Simulation summary

CaYIr2Ga (Imm2) | MACE-MPA-0 (machine-learned potential) (remark: without LO-TO splitting) | highest optical phonon frequency at Γ: 205 1/cm